DFT results

When orthorhombic BaInGe [Pnma] is calculated with SevenNet-0 (machine-learned potential), the volume is 31 Å³/atom.
When full-Heusler TaFe2Ga is calculated with MACE-MPA-0 (machine-learned potential) (remark: without LO-TO splitting), the highest optical phonon frequency at Γ is 248 cm^-1.
We ran DFT-LDA on orthorhombic MgHgZnTe3 [Pmm2] (remark: doubtful: it includes the strain energy of another functional's geometry) and found that its E_form is -0.4 eV atom⁻¹.
We ran r²SCAN on orthorhombic WZr2TiN4 [Pmm2] and found that its volumetric mass density is 9.034 g/cm³, its mean nearest-neighbour distance is 2.180 Å, its length of lattice vector a is 3.008 Å, its cell parameter along the b axis is 5.504 Å, its c-axis length is 5.220 Å and its mean distance between the tungsten site and the 6 closest atoms is 2.151 Å.